Computed values

compound; symmetry; system; theory; remark; E_surf [J/m^2]
HfGeO₄(100) surface; Cmmm; 9.8 Å film; revTPSS; doubtful: it includes the strain energy of another functional's geometry; 1.07